According to PBEsol, SrHg3 (space group P63/mmc) has a logarithmically averaged phonon energy ħω_log of 3.2 meV, a London magnetic penetration depth of the defect-free crystal of 53 nm, a clean-limit coherence length of 199 nm, a relative spread of the superconducting gap Δ_k across the Fermi surface of 31 % and an electron–phonon coupling constant times mean square phonon energy of 31 meV². At the r2SCAN level, Nb2BeGe (space group P21/m) shows a logarithmically averaged phonon energy ħω_log of 22.8 meV and an electron–phonon coupling constant times mean square phonon energy in r2SCAN of 150 meV². According to PBEsol, CsCl-type CdLu has a logarithmically averaged phonon energy ħω_log of 9.7 meV and an electron–phonon coupling constant times mean square phonon energy of 40 meV². At the PBEsol level, Ti3RhH4 (space group P4/mmm) shows a logarithmically averaged phonon energy ħω_log of 21.8 meV, a London magnetic penetration depth of the defect-free crystal of 79 nm, a clean-limit coherence length of 377 nm, a relative spread of the superconducting gap Δ_k across the Fermi surface of 99 % and an electron–phonon coupling constant times mean square phonon energy of 961 meV². At the PBEsol level, SrAu2Si2 (space group I4/mmm) shows a logarithmically averaged phonon energy ħω_log of 12.6 meV, a London magnetic penetration depth of the defect-free crystal of 42 nm, a clean-limit coherence length of 2668 nm and an electron–phonon coupling constant times mean square phonon energy of 187 meV². According to PBEsol, Ir4Te7Se (space group P3m1) has a logarithmically averaged phonon energy ħω_log of 9.3 meV, a London magnetic penetration depth of the defect-free crystal of 65 nm, a clean-limit coherence length of 79 nm, a relative spread of the superconducting gap Δ_k across the Fermi surface of 35 % and an electron–phonon coupling constant times mean square phonon energy of 131 meV². At the r2SCAN level, CuSiP2 (space group I-42d, no. 122) shows a logarithmically averaged phonon energy ħω_log of 15.6 meV, a clean-limit London penetration depth (r2SCAN) of 64 nm, a clean-limit coherence length (r2SCAN) of 106 nm, a r2SCAN superconducting gap anisotropy on the Fermi surface of 33 % and an electron–phonon coupling constant times mean square phonon energy in r2SCAN of 479 meV². At the PBEsol level, GaTi4N2H (space group P3m1, no. 156) shows a logarithmically averaged phonon energy ħω_log of 30.6 meV and an electron–phonon coupling constant times mean square phonon energy of 538 meV². At the PBEsol level, Sn2AsSe (space group R-3m, no. 166) shows a logarithmically averaged phonon energy ħω_log of 10.9 meV, a London magnetic penetration depth of the defect-free crystal of 45 nm, a clean-limit coherence length of 41 nm, a relative spread of the superconducting gap Δ_k across the Fermi surface of 26 % and an electron–phonon coupling constant times mean square phonon energy of 178 meV². At the PBEsol level, pyrite-type RhTe2 shows a logarithmically averaged phonon energy ħω_log of 12.1 meV, a London magnetic penetration depth of the defect-free crystal of 63 nm, a clean-limit coherence length of 125 nm, a relative spread of the superconducting gap Δ_k across the Fermi surface of 91 % and an electron–phonon coupling constant times mean square phonon energy of 134 meV². At the PBEsol level, AgPdH2 (space group R-3m, no. 166) shows a logarithmically averaged phonon energy ħω_log of 20.6 meV, a London magnetic penetration depth of the defect-free crystal of 39 nm, a clean-limit coherence length of 1877 nm and an electron–phonon coupling constant times mean square phonon energy of 2169 meV². According to PBEsol, ordered Ba0.25Sr0.5Ca0.25 (space group P4/mmm, no. 123) has a logarithmically averaged phonon energy ħω_log of 5.1 meV and an electron–phonon coupling constant times mean square phonon energy of 9 meV². According to PBEsol, Ga3IrLi2 (space group P-3m1, no. 164) has a logarithmically averaged phonon energy ħω_log of 8.7 meV, a London magnetic penetration depth of the defect-free crystal of 54 nm, a clean-limit coherence length of 98 nm, a relative spread of the superconducting gap Δ_k across the Fermi surface of 34 %, an electron–phonon coupling constant times mean square phonon energy of 175 meV² and a thermodynamic critical field μ₀H_c(T = 0 K) of 47 mT. At the PBEsol level, HfSb2 (space group I4/mcm, no. 140) shows a logarithmically averaged phonon energy ħω_log of 11.6 meV and an electron–phonon coupling constant times mean square phonon energy of 28 meV². According to PBEsol, Li2NaP2 (space group I4/mmm, no. 139) has a logarithmically averaged phonon energy ħω_log of 20.8 meV and an electron–phonon coupling constant times mean square phonon energy of 232 meV². According to PBEsol, BiPbHgTa (space group P4/nmm, no. 129) has a logarithmically averaged phonon energy ħω_log of 5.4 meV, a London magnetic penetration depth of the defect-free crystal of 77 nm, a clean-limit coherence length of 90 nm, a relative spread of the superconducting gap Δ_k across the Fermi surface of 31 % and an electron–phonon coupling constant times mean square phonon energy of 74 meV². According to PBEsol, L12 YPd3 (space group Pm-3m) has a logarithmically averaged phonon energy ħω_log of 12.2 meV and an electron–phonon coupling constant times mean square phonon energy of 42 meV². According to PBEsol, InTi (space group P4/mmm, no. 123) has a logarithmically averaged phonon energy ħω_log of 19.0 meV and an electron–phonon coupling constant times mean square phonon energy of 116 meV². At the PBEsol level, SnZrTe (space group P4/nmm, no. 129) shows a logarithmically averaged phonon energy ħω_log of 15.4 meV and an electron–phonon coupling constant times mean square phonon energy of 38 meV². At the PBEsol level, Nb4ErC5 (space group R-3m, no. 166) shows a logarithmically averaged phonon energy ħω_log of 28.5 meV, a London magnetic penetration depth of the defect-free crystal of 56 nm, a clean-limit coherence length of 43 nm, a relative spread of the superconducting gap Δ_k across the Fermi surface of 39 % and an electron–phonon coupling constant times mean square phonon energy of 1241 meV². According to PBEsol, Ag2HgZn (space group P4/mmm) has a logarithmically averaged phonon energy ħω_log of 7.0 meV, a London magnetic penetration depth of the defect-free crystal of 29 nm, a clean-limit coherence length of 10075 nm and an electron–phonon coupling constant times mean square phonon energy of 40 meV². According to PBEsol, epsilon-NbN (space group P6_3/mmc, no. 194) has a logarithmically averaged phonon energy ħω_log of 36.2 meV and an electron–phonon coupling constant times mean square phonon energy of 339 meV². At the PBEsol level, La6YTh (space group Fm-3m) shows a logarithmically averaged phonon energy ħω_log of 7.4 meV, a London magnetic penetration depth of the defect-free crystal of 90 nm, a clean-limit coherence length of 11 nm, a relative spread of the superconducting gap Δ_k across the Fermi surface of 15 % and an electron–phonon coupling constant times mean square phonon energy of 108 meV². At the PBEsol level, LiAuBi (space group F-43m) shows a logarithmically averaged phonon energy ħω_log of 8.4 meV, a London magnetic penetration depth of the defect-free crystal of 41 nm, a clean-limit coherence length of 4237 nm and an electron–phonon coupling constant times mean square phonon energy of 90 meV².